Computed values

We ran r²SCAN+U on VSiO3 (space group R-3, no. 148) and found that its net magnetization is 0.00 Bohr magnetons per atom.